DFT results

Formula & Space group & Case & Theory & Remark & Result \\
\hline
the gas-phase abstraction Si(OCH3)4 + NH2 → Si(OCH2)(OCH3)3 + NH3 & - & - & ωB97M-V//ωB97X-D3(BJ) & this method missed its lab check on activation energies & Δ‡H at 298 K (doublet PES, referenced to separated reactants) 23.0 kJ mol⁻¹ \\
Co & P63/mmc & in shear on (0001) along [2-1-10], other stresses relaxed & GGA-PBEsol & - & total magnetization per 2-atom cell under 0% shear strain 3.14 Bohr magnetons; total magnetization per 2-atom cell under 1.4% shear strain 3.14 Bohr magnetons; total magnetization per 2-atom cell under 3.5% shear strain 3.15 Bohr magnetons; total magnetization per 2-atom cell under 7% shear strain 3.15 Bohr magnetons; total magnetization per 2-atom cell under 10.5% shear strain 3.17 Bohr magnetons \\
α-quartz SiO2 & P3221 & S on O's site next to interstitial H, net spin 0 μB at charge +1 and 1 μB at charge 0, in a metastable form at charge 0 & HSE06 hybrid DFT & one charge is never the lowest (negative U); such values missed their lab check & reorganisation energy λ for q = +1, starting at the q = 0 equilibrium geometry 4.39 eV \\
short-circuited capacitor of tetragonal P42/nmc Hf$_{0.5}$Zr$_{0.5}$O$_2$(100) with N-terminated TiN(111) electrodes & - & 8 cation planes thick, ordered alloy, clamped to the polar phase's lattice, pseudocubic indices, fourfold axis in the plane along the polar phase's long axis, rock-salt TiN strained to fit the film, abrupt single-domain model & r²SCAN+rVV10 & not checked against measurements & minimum in-plane principal strain applied to the electrode to match the film (positive for tension) 1.2 %; max. principal electrode strain for lattice matching to the film (tensile > 0) 1.4 % \\
surface reaction Ta(CH$_3$)$_3$Cl$_2$* + H* ⟶ Ta(CH$_3$)$_3$Cl* + HCl* over Si-terminated TaSi$_2$(10$\bar{1}$2) with 13.8 nm⁻² of preadsorbed H & - & surface cell area 1.53 nm² & optB88-vdW//rev-vdW-DF2 & the same calculation in rev-vdW-DF2 missed its lab check on clean surfaces' barriers; the surface itself rearranges; the layer rearranges into a higher form than its reference, and a lower one may exist & barrier height from the separately adsorbed reactants 2.17 eV \\
gallium zinc oxide (amorphous, 5 Ga per 1 Zn) & - & Ga atom (bonded to 5 O; 3.51 Å from the defect) at an O vacancy holding one H (charge +1; as H on metal; the missing O was bonded to 3 Ga; nearest metals Ga at 1.9 Å, Ga at 2.0 Å, Ga at 2.3 Å, Ga at 3.4 Å and Ga at 3.4 Å) & r2SCAN meta-GGA & such values missed their lab check; a learned potential made the glass & ⁷¹Ga C_Q 18.5 MHz; η$_Q$ 0.49 \\
Hf1 O4 Zr1 & #7 & $\mathrm{H_{i}}$–$\mathrm{W_{Hf}}$ complex, polar orthorhombic phase, Hf and Zr in alternate (001) planes, charge 0, spin 1/2, about C1 symmetry, nucleus: O with 1 W at 2.05 Å, 1 H at 2.06 Å, 1 Hf at 2.09 Å and 1 Zr at 2.21 Å, 2.05 Å from the atom with the most spin & HSE06 hybrid DFT & - & isotropic hyperfine parameter a for ¹⁷O 3.08 MHz; axial component of the ¹⁷O hyperfine tensor, (A∥ − A$_{iso}$)/2 -6.38 MHz; C$_Q$(¹⁷O) -3.37 MHz; quadrupolar asymmetry parameter η$_Q$ 0.74; net spin within the atom's Voronoi cell 0.043 electrons; site-projected net spin of p character (PAW sphere) 0.014 electrons \\
zinc-blende CdS & #216 & $\mathrm{Pt_{Cd}}$, Δμ$_i$ = 0 for all elements, relative to the elemental phases & rev-vdW-DF2 with HSE06 band edges & not checked against measurements & E$_{form}$ (E$_F$ at midgap) 2.85 eV; preferred defect charge q with the electron chemical potential at mid-gap 0.00 e \\